Crystal, Space group, Case, Theory, Remark, Change of the net moment by a vacancy [μB]
Cs2ZrB2O6, R-3m, neutral O vacancy, r2SCAN meta-GGA, -, 0.00
galena (lead sulfide), Fm-3m, neutral S vacancy, r2SCAN+rVV10, -, 0.00
CuAsSe, Pnma, neutral Se vacancy, r2SCAN meta-GGA, -, 0.00
GaPt2U, P63/mmc, neutral U vacancy, r2SCAN meta-GGA, -, 2.93
Zr4AlSe8, F-43m, neutral Se vacancy, r2SCAN meta-GGA, -, 0.41
CuHg2InSe4, I-42m, neutral Cu vacancy, r2SCAN meta-GGA, -, 0.00
Ca4SrO5, C2/m, neutral O vacancy, r2SCAN meta-GGA, -, 0.00
Sc2Sr2O5, C2/m, neutral O vacancy, r2SCAN meta-GGA, -, 0.00
Cr3Mg2SbS8, R-3m, neutral Cr vacancy, r2SCAN meta-GGA, -, 1.92
Al2GeTe, I-42d, neutral Te vacancy, r2SCAN meta-GGA, -, 0.00
K3NdP2O8, P21/m, neutral O vacancy, r2SCAN meta-GGA, 4f moments left out, 0.00
Zn2MgSe3, Cc, neutral Zn vacancy, r2SCAN meta-GGA, -, 1.93
In4Sc2O9, P-3c1, neutral O vacancy, r2SCAN meta-GGA, -, 0.00
M-yttrium tantalate, -, neutral O vacancy, r2SCAN meta-GGA, -, 0.00
Cu2CdSiSe4, Pmn21, neutral Se vacancy, r2SCAN+rVV10, -, 0.00
Mo2FeAgO8, P2/c, neutral O vacancy, r2SCAN+rVV10, -, 1.99
NiLaNa, P-3m1, neutral Ni vacancy, r2SCAN meta-GGA, -, 0.02
MoV3O6, R3, neutral O vacancy, r2SCAN+U, -, 0.00
HfLa4N5, I4, neutral N vacancy, r2SCAN meta-GGA, -, 0.00
Al5Rh6Hf, Cmmm, neutral Hf vacancy, r2SCAN meta-GGA, -, 0.00
skutterudite Sn3Ir2S3, R-3, neutral S vacancy, r2SCAN meta-GGA, -, 0.00
Bi2SbTe3, P-3m1, neutral Te vacancy, r2SCAN+D4, -, 0.00
SnCdAg2Se3S, Cm, neutral Se vacancy, r2SCAN+rVV10, -, 0.00
Hf4SiN2, Cmcm, neutral N vacancy, r2SCAN meta-GGA, -, 0.00